First-principles data

Y8C5 (C2/m) by r²SCAN → E_f -0.37 eV per atom
Li2CdCl4 (Fd-3m) by r2SCAN+rVV10 → incompressibility 36 GPa